Calculations on In2GaAlN4 (space group P3m1) (P3m1 order with 40% unlike pairs) with PET-OMAD-S (machine-learned potential) yield a relative energy taking the P3m1 atomic ordering with 20% unlike-species pairs as zero of 2.459 meV per atom.
With SevenNet-l3i5 (machine-learned potential), we obtain for MgHgZn2S4 (space group P3m1) (P3m1 order with 40% unlike pairs) a relative energy taking the P3m1 atomic ordering with 20% unlike-species pairs as zero of -4.530 meV per atom.
Calculations on Hg<sub>4</sub>S<sub>2</sub>SeTe (space group P3m1, no. 156) (P3m1 chemical order, 30% hetero-pairs) with Stillinger-Weber (force field) yield a relative energy taking the P3m1 atomic ordering with 20% unlike-species pairs as zero of 0.160 meV per atom.
Calculations on Hf<sub>2</sub>SSe<sub>2</sub>Te (space group P3m1, no. 156) (P3m1 chemical order, 10% hetero-pairs) with PET-OMAD-S (machine-learned potential) (remark: doubtful: it includes the strain energy of another functional's geometry) yield a relative energy taking the P3m1 atomic ordering with 20% unlike-species pairs as zero of -2.799 meV per atom.